1. Ge9Sn [#82], biaxial ε∥ = +1.6%, (001) plane: PBEsol+SOC density of states within about 0.2 eV of the Fermi level 0.023 states/eV per atom
2. TaNb2Ni2Al7 [Cm], -3% uniaxial strain along [010]: optB86b-vdW density of states within about 0.4 eV of the Fermi level 0.594 states/eV per atom